trigonal CoAgP2Se6 (space group P-31c, trigonal); r2SCAN+rVV10; volume 22.6 Å³ per atom